compound, space group, observed, theory, result
SrAuSi3, "I4mm, #107", -, vdW-DF2, formation energy from the elements -0.2 eV atom⁻¹
LuFe2O4, "R-3m, #166", -, r²SCAN+U, formation energy from the elements -2.4 eV atom⁻¹
CeN, Fm-3m, a = 5.02 Å (NaCl type), HSE06 hybrid DFT, cell length a 5.183 Å
boron carbide, "Cm, #8", "B4C (rhombohedral, R-3m): static permittivity 10", DFT (PBE), static k value 8